rev-vdW-DF2 run on trigonal germanium(IV) selenide (P-3m1, No. 164) finished: atomic volume = 23.0 A^3/atom
r2SCAN run on α-LiFeO2-type lithium indate finished: atomic volume = 10.9 A^3/atom